{"compound": "orthorhombic Ba3 Hf2 O8 Sr1", "space_group": "#38", "method": "DFT-PBEsol", "remark": "doubtful", "electron band mass [m_0]": 0.50}
{"compound": "monoclinic ordered GeS0.5Se0.5", "space_group": "#11", "system": "under uniaxial strain of +1.5% in the [010] direction, other dimensions fixed", "method": "GLLB-SC", "remark": "doubtful", "electron band mass [m_0]": 0.29}
{"compound": "La2LuTaO7", "space_group": "Cmmm", "method": "DFT (r2SCAN)", "electron band mass [m_0]": 0.59}
{"compound": "trigonal Hf2 S5 Se1 Zr1", "space_group": "#156", "system": "-0.75% isotropic strain within the (0001) plane", "method": "PBE+D3(BJ)", "remark": "doubtful: the gap is so narrow that the bands may be inverted", "electron band mass [m_0]": 0.57}